{"compound": "Sb4Se3Te3", "space_group": "No. 1", "measured": "Sb2Se1.5Te1.5 (alloy): optical gap = 0.09 eV (optical properties)", "method": "DFT (LDA)", "remark": "doubtful: the gap is so narrow that the bands may be crossed or inverted", "calculated bandgap energy [eV]": 0.1}
{"compound": "YScAlN3", "space_group": "Pmmm", "method": "AM05", "calculated bandgap energy [eV]": 0.5}